r²SCAN+rVV10 gives the etch step (*Si)2SiBr2 → the surface without it + SiBr2(g) (SiBr2 leaving; once the site has reacted with 1 HBr) on Si(111), with one H on each top Si atom (1.15 nm² cell) (remark: its k-points omit Γ, so the gap may be too wide; the saddle may be that of another motion) a calculated gap between the highest occupied and lowest unoccupied levels of the thin slab at the TS, including surface states of 0.72 eV.